First-principles data

With GGA-PBEsol, we obtain for monoclinic Gd1 Mn1 O8 Sb2 in P2 a density of 6.700 g/cm³, a mean distance to the nearest neighbour of 1.989 Å, a lattice constant a of 4.977 Å, a lattice constant b of 5.612 Å, a lattice constant c of 5.217 Å and a β of the conventional cell of 96.85 °.

With GGA-PBEsol, we obtain for MgAs2 in Pna21 a mean electron mass of 0.47 m_e.

Calculations on a (10-11)-oriented surface of trigonal Cd1 Co2 F6 in P-31m (13.2-Å-thick slab) with r²SCAN+rVV10 yield an ionization energy of 5.90 eV.

With r²SCAN, we obtain for the (110) surface of TiNb2Mo in F-43m (6.8 Å film) a surface energy of 2.24 J/m2.

Calculations on Fe substituting for Zn in orthorhombic In1 N4 P1 Zn2 in Pmn2₁ (substituted fraction x = 1/8) with GAM (remark: doubtful) yield a theoretical widest gap near the Fermi level of 1.477 eV.

Calculations on a (100)-oriented surface of tetragonal Cd1 Na2 Se4 Si1 in I-42m (11.2-Å-thick slab) with GGA-PBEsol yield a surface energy of 0.22 J/m2.

Calculations on Be substituting for Ge (site 1 of 2) in trigonal Ge1 Pt2 in P31m (substituted fraction x = 1/9) with r²SCAN yield a lattice constant a of 6.609 Å, a lattice constant c of 3.612 Å, a mean distance from the doped site to its 9 nearest neighbours of 2.479 Å and a change in volume per atom of -1.916 %.

Calculations on a (100)-oriented surface of orthorhombic Ca1 Ge1 Pt1 in Imm2 (10.8-Å-thick slab) with r²SCAN+rVV10 yield a density of states within about 0.2 eV of the Fermi level of 0.385 states/eV per atom.

Calculations on Zr substituting for Ti in tialite (Al₂TiO₅) (substituted fraction x = 1/6) with r²SCAN yield a lattice constant a of 3.594 Å, a lattice constant b of 9.388 Å, a lattice constant c of 9.785 Å, a mean distance from the doped site to its 6 nearest neighbours of 2.075 Å and a change in volume per atom of 1.679 %.

With HSE06+D3(BJ), we obtain for a sheet of BiIn3Sb2Te9 in Cm (1 layer) a theoretical smallest direct gap of 0.945 eV.

Calculations on Cd substituting for Al (4-fold site) in orthorhombic Al3 Pt4 Si1 Sr2 in C222 (substituted fraction x = 1/9) with GGA-PBEsol yield a density of states within about 0.4 eV of the Fermi level of 0.448 states/eV per atom.

Calculations on trigonal Ag2 Mg6 Pt1 in P-3m1 with PET-OMat-S (machine-learned potential) yield a volume of 19.2 Å³/atom.

With MACE-MPA-0 (machine-learned potential), we obtain for hexagonal Br3 Hf1 K1 in P6₃/mmc an energy of formation of -1.34 eV/atom.

Calculations on a neutral Se vacancy (site 3 of 7) in monoclinic Mo1 S1 Se7 W3 in Pm (24-site supercell, all Δμ = 0 relative to the elemental phases) with r²SCAN+SOC (remark: doubtful: it includes the strain energy of another functional's geometry) yield a defect formation energy of 2.97 eV.

With HSE, we obtain for a (001)-oriented surface of monoclinic Ba1 Cs2 I4 in C2/m (9.3-Å-thick slab) an electron affinity of 1.71 eV.

With GGA-PBEsol, we obtain for monoclinic ordered AlP₀.₈Sb₀.₂ in Cm (remark: without LO-TO splitting) a top optical phonon of 431 cm-1.

With GGA-PBEsol, we obtain for a (11-20)-oriented surface of rhombohedral Ca2 Lu1 O6 Sb1 in R-3 (11.4-Å-thick slab) an electron affinity of 3.44 eV.

Calculations on a free-standing 2D crystal of triclinic CuC₄NH₃I in P-1 (2 ML) with r²SCAN+D3(BJ) yield an electron affinity of 3.57 eV.

With r²SCAN+rVV10, we obtain for Li substituting for Cu in monoclinic Cu1 Sb2 Ti5 in C2/c (substituted fraction x = 1/4) a density of states within about 0.4 eV of the Fermi level of 1.054 states/eV per atom.

With GGA-PBEsol, we obtain for a (100)-oriented surface of tetragonal Mg1 O4 Se1 in I-4 (5.4-Å-thick slab) a mean distance to the nearest neighbour of 1.698 Å, a distance between the film's outermost nuclei of 4.484 Å and a shortest distance between two atoms of 1.608 Å.

With r²SCAN, we obtain for the (10-10) surface of Ti2Ni3Cu3 in R32 (7.8 Å film) a surface energy of 2.21 J/m2.

With r²SCAN, we obtain for W substituting for Ge in β-MoGe₂ in I4/mmm (substituted fraction x = 1/18) a density of states within about 0.4 eV of the Fermi level of 0.334 states/eV per atom.

With MACE-MPA-0+D3(BJ) (machine-learned potential), we obtain for Pb substituting for Ga in trigonal Ga3 Ge2 O14 Sr3 Ta1 in P321 (substituted fraction x = 1/6) a substitution energy of 3.29 eV.

With r²SCAN+SOC, we obtain for a (010)-oriented surface of orthorhombic Ir1 Y3 in Pnma (4.6-Å-thick slab) (remark: doubtful: it includes the strain energy of another functional's geometry) a surface energy of 0.93 J/m2.